ZrO2 on SiO2 (both amorphous), Zr atom (bonded to 5 O at 1.93 to 2.17 Å; 2.0 Å from the defect's centre; 1.4 Å into the amorphous ZrO2 from the interface) at an O vacancy (charge +2; 0.3 Å into the amorphous ZrO2 from the interface) in a stack / r2SCAN ΔSCF on HSE06 geometries (remark: atoms' shifts narrowly missed their lab check; one small model of the interface; includes a wider rearrangement of the stack; atoms move off their sites) / Zr 3d chemical shift from the average binding energy in the bulk-like region of the amorphous ZrO2 in the absence of the defect: 0.79 eV
hydroxylated alpha-phase Al2O3 (0001) with 15.3 × 10¹⁴ bridging OH groups per cm², Ga atom (in Cl5Ga2; bonded to 3 Cl, and to 3 O of the surface) of the adsorbed product of the step O-H* + Ga2Cl6 → O-Ga2Cl5* + HCl, θ = 0.73 nm⁻² / PBEsol ΔSCF on r2SCAN+rVV10 geometries (remark: its lab check passed, but had no case like this; its calibration, in a metal, may not carry over; the product may have lower forms) / Ga 2p3/2 BE (vs. E_vac of the adsorbate-free surface, one-point calibration to experiment): 1122.06 eV
BN (F-43m), N on B's site, net spin 1 μB at charge +1 and 0 μB at charge 0 / DD-r2SCAN + one-dimensional multiphonon theory with HSE06 coupling (remark: depends on where the coupling is taken; such values missed their lab check badly, and real capture can be far faster) / direct NMP hole capture cross section, 300 K, charge state 0: 7.7e-24 cm²
vapor-phase ligand metathesis of MoI4 with SiCl4 giving MoClI3 and SiCl3I / ωB97M-V//ωB97X-D3(BJ) (remark: not checked against measurements) / ΔH‡(298 K) relative to separated reactants on the triplet surface: 106.6 kJ mol⁻¹
cubic BAs (F-43m), Pd on B's site / HSE06 / zero-phonon energy for hole capture at a centre of charge -1: 1.15 eV
HfZrO4 (#7), F(O)–H(i) center, 1Hf+2Zr-coordinated O site (mean 2.11 Å), net spin polarization 1 μB in the +1 charge state and 0 μB in the 0 charge state, 0 state taken in its metastable configuration / DD-r2SCAN (remark: one charge is never the lowest (negative U); from an extrapolated curve; such values missed their lab check) / relaxation energy in charge state 0, from the equilibrium geometry of charge state +1: 1.18 eV / electron–phonon coupling strength (Huang–Rhys factor) in charge state 0, from the geometry of charge state +1: 38
tetragonal HfSiO4 (#141), B(Si)–P(Si) center, charge +1, spin 1/2, about Cs symmetry, nucleus: Hf with 8 O at 2.06 to 2.32 Å, 2.32 Å from the atom with the most spin / HSE06 (remark: the isotropic part lacks core polarization) / ¹⁷⁷Hf Fermi contact hyperfine interaction: -10.7 MHz / axial part (A∥ − A_iso)/2 of the ¹⁷⁷Hf hyperfine tensor: -0.69 MHz
monoclinic HfO2 (#14), Mg(Hf)–W(Hf) center, charge +1, spin 1/2, about C1 symmetry, nucleus: Mg with 7 O at 2.01 to 2.41 Å, part of the defect, 2.16 Å from the atom with the most spin / PBEsol on HSE06 geometries (remark: this charge is never the stable one) / C_Q(²⁵Mg): 4.51 MHz / integrated spin magnetization in the atom's Voronoi volume: -0.003 electrons